r²SCAN gives MnFe2Rh (I-4m2) a perceptual lightness L* of 81, an a* of 2, a b* of -2 and a C* (CIELAB color) of 3.
r2SCAN+rVV10 predicts that CdIn2GeAs4 (I-42m) has a K/μ of 2.09, a speed of sound (longitudinal) of 4.26 km s⁻¹, a speed of sound (transverse waves) of 2.30 km s⁻¹, an average sound velocity of 2.57 km s⁻¹, a θD of 257 K and a minimum lattice thermal conductivity κ_min of 0.55 W m⁻¹ K⁻¹.
r2SCAN+U gives Rb₂CuCr₄O₁₄·2H₂O (P1̄, triclinic) an average partial charge on rubidium by Bader partitioning of 0.92 e, an average partial charge on copper by Bader partitioning of 1.38 e, an average partial charge on chromium by Bader partitioning of 2.19 e, an average partial charge on oxygen by Bader partitioning of -0.91 e and an average partial charge on hydrogen by Bader partitioning of 0.64 e.
r2SCAN+rVV10 gives Cs₄ScPu₃S₈ (R3̄m, rhombohedral) a hole effective mass in the ab plane of 36 mₑ.
r²SCAN predicts that Fe2WSi (P4/mmm) has a plasma frequency of 3.71 eV, a root-mean-square Fermi velocity of 5.09 ×10⁵ m/s, a product of resistivity and mean free path of 18.8 ×10⁻¹⁶ Ω m², a lowest free-carrier plasma energy of 2.74 eV, a Drude plasma energy (maximum over directions) of 4.11 eV and a figure of merit ρλ along the optimal transport axis of 15.6 ×10⁻¹⁶ Ω m².
r²SCAN predicts that monazite-type strontium selenate has a 4p orbital population per Se atom (occupied states) of 1.4, a VBM-referenced center of mass of the occupied Se 4p partial DOS of -5.02 eV, a 2p orbital population per O atom (occupied states) of 4.9 and a VBM-referenced center of mass of the occupied O 2p partial DOS of -1.91 eV.
r²SCAN predicts that Ni₃Zn₄ (R3̄m, rhombohedral) has an Im ε_inter at ħω = 3 eV of 12 and an Im ε_inter at ħω = 5 eV of 5.5.
r²SCAN predicts that Co₂MnGa (P4/mmm, tetragonal) has a 400–700 nm absorption cross section per volume of a sphere in water in the small-particle limit of 10 μm²/μm³ and a 700–1350 nm absorption cross section per volume of a sphere in water in the small-particle limit of 6.5 μm²/μm³.